Simulation summary

Q: What does DFT (r2SCAN) give for Cs3AuF6 (P4/mnc)?
A: The electron band mass is 1.90 mₑ.